Compound	Case	Functional	Bader atomic charge q(C) in the electronic ground state [e]	Bader charge on C in the core-hole state, including the charge of the hole [e]	Number of electrons gained by the adsorbate on core-hole formation from Bader analysis, which overestimates the charge transfer	Spread of initial-state C 1s binding-energy shifts over like sites (maximum minus minimum) [eV]
hydroxyl-covered monoclinic HfO₂(1̄11) with OH densities of 2.3 nm⁻² (terminal) and 2.3 nm⁻² (bridging)	C atom (bonded to H, 2 C and Ru; one of 5 alike) of intact adsorbed RuCpEt(CO)2, coverage 0.76 per nm²	r²SCAN on r²SCAN+rVV10 geometries	-0.09	-1.25	0.09	0.30